First-principles data

r2SCAN+rVV10 and r2SCAN run on Sr₃LaP₃ (P2₁3) (remark: signs depend on the cell's orientation) finished: piezoelectric coefficient d14 = 11.8 pC/N